DFT results

| Formula | Symmetry | Case | Theory | Remark | Result | measured |
|---|---|---|---|---|---|---|
| Sr2Hg2InGa5 | C2 | - | PET-OMat-S (machine-learned potential) | - | volume 24.5 Å3/atom | - |
| 1T-PdSe2 | P-3m1 | shear strain of +3.6% between the [0001] and [1-100] directions | AM05 | - | theoretical E_gap 0.00 eV | unstrained PdSe2 (distorted pyrite-type orthorhombic, Pbca): band gap 0.4 eV |
| FePt3 | Cmcm | - | GGA-PBEsol | not the ground state | calculated density 18.57 g/cm³; mean nearest-neighbour distance 2.698 Å; lattice constant a 5.468 Å; cell parameter along the b axis 9.387 Å; cell parameter along the c axis 4.466 Å; avg. NN distance at the Pt site (12 neighbors) 2.728 Å | FePt3 (isoferroplatinum, Pm-3m): density 18.42 g/cm³ (calculated from X-ray cell) |
| Hf4CB | I41md | on the lattice of Hf4CN | MS0 | - | theoretical E_gap 0.00 eV | - |
| Co2ScO6 | P-31m | - | PET-OMat-S (machine-learned potential) | without LO-TO splitting | highest-frequency Γ mode without LO–TO splitting 669 cm-1 | - |
| In2CS | I-42d | - | LDA | - | volume 19.7 Å3/atom | - |
| LaAlSe3 | R-3c | - | GGA-PBEsol | - | E_form -1.32 eV per atom | - |
| TaTi5Pt2 | P-4m2 | - | GGA-PBEsol | - | DOS within ~0.2 eV of EF 0.972 states/eV per atom; G_Hill 81.99 GPa; Young's modulus (Voigt–Reuss–Hill average) 214.3 GPa; C11 324.2 GPa; C12 113.4 GPa; C13 113.8 GPa | - |
| UMo6S8 | R-3 | (10-10) plane strained biaxially by +1% | GGA-PBEsol | - | volume 17.3 Å3/atom | - |
| AlSBr | C2/m | - | HSE06+D3 | - | shortest distance between aluminum and a neighbouring atom 2.242 Å | - |
| TaSi3C4 | Amm2 | at 12 GPa | GGA-PBEsol | - | DOS within ~0.2 eV of EF 0.264 states/eV per atom | - |
| CH4N2Te | P4/nmm | - | rev-vdW-DF2 | - | compression modulus 18 GPa | - |
| TlGeS3 | P-31m | - | HSE06+D3(BJ) | - | theoretical E_gap 0.91 eV | - |
| Pb3Ge5Se2Te6 | Cm | +1% uniaxial strain along [100] | LAK | - | theoretical E_gap 0.62 eV | - |
| C2H3P | Cmc2_1 | - | DD-r2SCANH | - | theoretical smallest direct gap 6.375 eV | - |
| MnCo4Te6 | R-3 | -2% biaxial strain in the (0001) plane | PBEsol+DMFT | not the ground state | maximum dynamically screened moment of a d shell in the paramagnetic state 2.962 μB; largest instantaneous d-shell magnetic moment 3.216 μB | - |
| NaInAs | C2/m | (001) plane strained biaxially by -1% | TM | - | DOS within ~0.2 eV of EF 0.063 states/eV per atom | - |
| GeSiC | Ima2 | at 4.5 GPa | GGA-PBEsol | - | DOS within ~0.2 eV of EF 0.395 states/eV per atom | - |
| antiperovskite Ti3InN | - | -1.6% [001] uniaxial strain | LDA | - | E_strain 0.461 meV atom⁻¹; σ_uniaxial (tensile > 0) -1.434 GPa | - |
| Ta3NbRu3Co | Amm2 | - | r²SCAN | - | volume 15.4 Å3/atom | - |
| GeTiO3 | P4mm | - | LAK | - | theoretical E_gap 2.13 eV | - |
| MgTl2CdF6 | P4/mmm | at 6 GPa | GGA-PBEsol | doubtful | hole effective mass mh* harmonically averaged over directions 0.818 m_e | - |
| CoPt2 | I4_1/amd | FM spin arrangement | r²SCAN | - | volume 14.1 Å3/atom | - |
| In2Al2PSb3 | P-4m2 | - | r²SCAN | - | transverse elastic wave velocity in the polycrystal 2.515 km/s; Debye temperature from elastic constants 268.5 K | - |
| C4HClN2S2 | P2_1/c | at 1 GPa | r2SCAN+D3(BJ) | - | lattice constant a 7.401 Å; cell parameter along the b axis 10.83 Å; cell parameter along the c axis 7.705 Å; calculated density 1.964 g/cm³; mean nearest-neighbour distance 1.350 Å; minimum first-shell coordination distance d_min of C 1.082 Å | - |
| Ir3PtAl4 | R-3m | - | r²SCAN | - | E_form -0.99 eV per atom | - |
| GdPdSn | P-62m | at the lattice parameters of GdPdAl | r²SCAN | - | DOS within ~0.2 eV of EF 0.421 states/eV per atom; spin polarization near EF 7.05 %; G_Hill 52.41 GPa; Young's modulus (Voigt–Reuss–Hill average) 140.6 GPa; C11 225.4 GPa; C12 100.4 GPa | - |
| BeHg3S4 | P-43m | (001) plane strained biaxially by -1.2% | r²SCAN | - | hole effective mass mh* harmonically averaged over directions 0.852 m_e; E_strain 1.396 meV atom⁻¹; average in-plane stress (tensile positive) -0.809 GPa | - |
| CsPbBr3 | P4/mbm | +1.2% biaxial strain in the (001) plane | GGA-PBEsol | - | electron band mass 0.21 m_e | - |
| CoPtIr2Si4 | Pm | - | vdW-DF-cx | - | DOS within ~0.2 eV of EF 0.267 states/eV per atom | - |
| Cd4Mg3S2Se5 | R3m | - | r²SCAN | - | E_form -1.02 eV per atom | - |
| Cs2SiF6 | Fm-3m | - | GGA-PBEsol | - | E_form -3.22 eV per atom | formation enthalpy -2801 kJ/mol (298 K) |